Computed values

Y2MnGa3(10-10) (space group P63/mmc), film thickness 4.8 Å by HSEsol => calculated VBM–CBM gap 0.00 eV